- InSc2N3 in Immm, +1.2% biaxial strain in the (001) plane: mBJ computed lowest direct band-gap energy E_dir 2.648 eV
- Si2P2O in Cmc21, -2% biaxial strain in the (001) plane: HSE06 computed energy band gap 2.07 eV
- ZnTe, at 3 GPa: PBEsol computed energy band gap 1.49 eV [measured: ZnTe (cubic, F-43m) at ambient pressure: band gap 2.25 eV (300 K)]
- Ga2In2SeTe3 in Pmm2: PBE+D3 computed energy band gap 0.00 eV
- MnP-type NiSi, -3% biaxial strain in the (001) plane, other dimensions held: PET-OMat-S (machine-learned potential) strain energy E_s 29.48 meV/atom, average in-plane normal stress (+ tensile, − compressive) -14.02 GPa
- Ni3CoFe4 in I4/mmm, +1.5% uniaxial strain along [001]: SevenNet-0 (machine-learned potential) atomic volume 11.3 Å3/atom
- BiNaTe2 in P3m1: PBE density 4.823 g/cc, avg. NN distance r_NN 2.970 angstrom, length of lattice vector a 5.336 angstrom, c 6.802 angstrom, ⟨d⟩ from the Na site to its 4 NNs 3.142 angstrom
- W2Mn3Si in P63/mmc, -3.6% uniaxial strain along [0001], other dimensions held: AM05 computed energy band gap 0.00 eV
- Cu3Pt3Co in Imm2: PBEsol atomic volume 13.0 Å3/atom
- V2ScYO6 in P-3m1, spins alternating (0001) planes: r²SCAN magnetization M 0.00 Bohr magnetons per atom
- Co6WTa in P4/mmm, -0.8% biaxial strain in the (001) plane: r²SCAN perpendicular strain ε_⊥ along the (001) normal 0.752 %
- Ti3V3Al2C4 in P-3m1: SevenNet-l3i5 (machine-learned potential) compression modulus 150 GPa